DFT results

* ordered SnSe1.5Te0.5 (space group Pm): rVV10 (remark: doubtful: it relaxed to a cell whose proportions differ from the given one's by over 8%) density of states N(E) averaged over approximately E_F ± 0.2 eV 0.289 states/eV per atom, G_Hill 11.93 GPa, E_VRH 31.88 GPa, Poisson's ratio from the Hill-averaged bulk and shear moduli 0.337
* intermetallic Cu2Al(001) surface (space group I41/amd), 5.6 Å thin film: r²SCAN density of states N(E) averaged over approximately E_F ± 0.2 eV 0.398 states/eV per atom
* intermetallic IrRh2Al3 (space group P4/mmm): OFR2 density of states N(E) averaged over approximately E_F ± 0.2 eV 0.281 states/eV per atom
* WAg (space group Cmme), (100) surface, 7.9 Å film: GGA-PBEsol density of states N(E) averaged over approximately E_F ± 0.2 eV 0.451 states/eV per atom
* intermetallic PrCd2, (10-10)-oriented slab, thickness ~9 Å, Li replacing the outermost Cd atoms: PBEsol+U+SOC density of states N(E) averaged over approximately E_F ± 0.2 eV 0.637 states/eV per atom, maximum site-projected spin moment 2.030 Bohr magnetons, maximum absolute local orbital moment 1.106 Bohr magnetons
* HfTi2N (hafnium titanium nitride) (space group Cmmm), (100) surface, 11.4 Å thin film: GGA-PBEsol density of states N(E) averaged over approximately E_F ± 0.2 eV 0.766 states/eV per atom
* intermetallic Fe6CoPt2Ni (space group P4mm): GGA-PBEsol density of states N(E) averaged over approximately E_F ± 0.2 eV 0.839 states/eV per atom, spin polarization near the Fermi level -44.39 %, G_Hill 86.31 GPa, E_VRH 228.1 GPa, C11 323.1 GPa, C12 119.5 GPa
* intermetallic Mg5In2Sn2, (001)-oriented slab, thickness: approx. 12 Å, indexing: ordered cell, substitution: Al for outermost In: HSE (remark: doubtful) density of states N(E) averaged over approximately E_F ± 0.2 eV 0.322 states/eV per atom
* Zr2S3 (space group C2/m), (010) surface, 21.4 Å film: BEEF-vdW density of states N(E) averaged over approximately E_F ± 0.2 eV 0.396 states/eV per atom
* VMoC (vanadium molybdenum carbide) (space group P3m1), (11-20) surface, 4.4 Å thin film: optB88-vdW density of states N(E) averaged over approximately E_F ± 0.2 eV 1.052 states/eV per atom
* intermetallic BaGa3Al(100) surface (space group I4mm), 6.8 Å thin film: WC density of states N(E) averaged over approximately E_F ± 0.2 eV 0.567 states/eV per atom
* SrMg2PtGe (strontium magnesium platinum germanide) (space group I4mm), (100) surface, 8.8 Å thin film: r²SCAN density of states N(E) averaged over approximately E_F ± 0.2 eV 0.469 states/eV per atom
* intermetallic HfTiPdCu (space group P4mm): LDA density of states N(E) averaged over approximately E_F ± 0.2 eV 0.553 states/eV per atom
* WNbS3Se (space group P21/m), isolated sheet, 2L: r2SCAN+D3(BJ) density of states N(E) averaged over approximately E_F ± 0.2 eV 0.396 states/eV per atom
* Ni2AuIn2 (space group P4/mbm), (100) surface, 13.7 Å film: AM05 density of states N(E) averaged over approximately E_F ± 0.2 eV 0.570 states/eV per atom
* intermetallic TaRh2Zn(100) surface (space group I4/mmm), 10.2 Å thin film: HISS+SOC density of states N(E) averaged over approximately E_F ± 0.2 eV 0.451 states/eV per atom
* Y2GeAs, (010)-oriented slab, ~11 Å thick, indexed on the ordered crystal's axes: r²SCAN density of states N(E) averaged over approximately E_F ± 0.2 eV 0.387 states/eV per atom
* GaHf4GeC2(11-20) surface (space group P-6m2), 6.5 Å thin film: r²SCAN density of states N(E) averaged over approximately E_F ± 0.2 eV 0.564 states/eV per atom
* Au2SbTe(11-20) surface (space group R-3m), 6.1 Å thin film: r²SCAN density of states N(E) averaged over approximately E_F ± 0.2 eV 0.434 states/eV per atom
* intermetallic Pd3AuIn(100) surface (space group Cmcm), 9.2 Å thin film: r²SCAN density of states N(E) averaged over approximately E_F ± 0.2 eV 0.494 states/eV per atom
* VRhSb (vanadium rhodium antimonide) (space group F-43m): GGA-PBEsol density of states N(E) averaged over approximately E_F ± 0.2 eV 0.903 states/eV per atom, Fermi velocity averaged over the Fermi surface 1.645 10⁵ m/s, spin polarization near the Fermi level 99.56 %, maximum site-projected spin moment 1.105 Bohr magnetons
* intermetallic CoAg3Al3(11-20) surface (space group R3m), 5.7 Å thin film: r²SCAN (remark: doubtful: the cells may differ in a second way, such as a distortion that only some of them made, so their differences needn't come from the stated change) density of states N(E) averaged over approximately E_F ± 0.2 eV 0.319 states/eV per atom, spin polarization near the Fermi level -11.27 %
* GaGe2Sb(110) surface (space group I-42d), 6.3 Å thin film: r²SCAN (remark: doubtful) density of states N(E) averaged over approximately E_F ± 0.2 eV 0.244 states/eV per atom
* LaAg2Zn (space group R-3m): GGA-PBEsol density of states N(E) averaged over approximately E_F ± 0.2 eV 0.701 states/eV per atom, Fermi velocity averaged over the Fermi surface 4.814 10⁵ m/s, G_Hill 25.29 GPa, E_VRH 67.76 GPa, C11 121.1 GPa, C12 63.75 GPa
* intermetallic Hf4CoBi2(101) surface (space group I4/mcm), 11.5 Å thin film: vdW-DF3-opt2 density of states N(E) averaged over approximately E_F ± 0.2 eV 0.871 states/eV per atom
* intermetallic Au2AgAl (space group P4/mmm): HSE density of states N(E) averaged over approximately E_F ± 0.2 eV 0.206 states/eV per atom
* intermetallic Ni3Sn(100) surface (space group I4/mmm), 7.5 Å thin film: GGA-PBEsol density of states N(E) averaged over approximately E_F ± 0.2 eV 1.194 states/eV per atom
* NbV2Mo (space group P4/mmm): MS-B86bl density of states N(E) averaged over approximately E_F ± 0.2 eV 1.310 states/eV per atom, Fermi velocity averaged over the Fermi surface 3.950 10⁵ m/s
* ScRhPtSn (space group I-4m2): GGA-PBEsol density of states N(E) averaged over approximately E_F ± 0.2 eV 0.370 states/eV per atom, Fermi velocity averaged over the Fermi surface 3.036 10⁵ m/s, G_Hill 62.71 GPa, E_VRH 167.7 GPa, C11 219.5 GPa, C12 136.0 GPa
* intermetallic TiTaNiAu(110) surface (space group P4mm), 4.5 Å thin film: TASK density of states N(E) averaged over approximately E_F ± 0.2 eV 0.799 states/eV per atom
* intermetallic Pt5NiCu4(110) surface (space group P4/mmm), 5.8 Å thin film: r²SCAN (remark: doubtful) density of states N(E) averaged over approximately E_F ± 0.2 eV 0.864 states/eV per atom
* intermetallic Mg4PdAu2, (0001)-oriented slab, thickness: approx. 15 Å, indexing: ordered cell, substitution: Cd for outermost Mg: LDA density of states N(E) averaged over approximately E_F ± 0.2 eV 0.325 states/eV per atom